Simulation summary

| compound | space group | functional | remark | largest on-site spin moment [Bohr magnetons] |
|---|---|---|---|---|
| SeO<sub>4</sub> | No. 15 | HSE06+D3(BJ) | not the ground state | 0.544 |